Co6La2Ca3 (R-3m) by GGA-PBEsol -> ΔE_f 0.02 eV per atom
Cu3Ir2 (R-3m) by r²SCAN -> ΔE_f 0.05 eV per atom
Au3CuSb4P8F48 (P1) by HSE06+D3 -> ΔE_f -2.31 eV per atom
SrSiN2 (I-42d) by r²SCAN -> ΔE_f -1.33 eV per atom
Ga3Hf6Na2N4 (P3m1) by r2SCAN+rVV10 -> ΔE_f -1.14 eV per atom
LiTlBr4 (P21/c) by r2SCAN+rVV10 -> ΔE_f -0.94 eV per atom
Tc3ReTl2O16 (P-1) by r2SCAN+rVV10 -> ΔE_f -1.41 eV per atom
Al13Zr5Ge2 (I-4) by r²SCAN -> ΔE_f -0.49 eV per atom
PtIrCr2 (Cmcm) by r²SCAN -> ΔE_f -0.31 eV per atom
CsBe6Si9P15 (C2/m) by r2SCAN+rVV10 -> ΔE_f -0.43 eV per atom
Ca5MgSnO8 (Immm) by HSE -> ΔE_f -2.70 eV per atom
MnLaSi (P4/nmm) by r²SCAN -> ΔE_f -0.61 eV per atom
NiAs-type BeSe by r2SCANh -> ΔE_f -0.40 eV per atom
RuSn7Ga16O40 (P1) by r2SCANh -> ΔE_f -1.90 eV per atom
IrScSr3O6 (R-3c) by r²SCAN -> ΔE_f -2.80 eV per atom
Cu2Te3I2 (R-3m) by r2SCAN+rVV10 -> ΔE_f -0.08 eV per atom